Calculated properties

When Rh4Ni(100) surface [I4/m, #87] (thickness t = 8.8 Å) is calculated with DFT (PBEsol), the surface energy is 3.04 J/m2.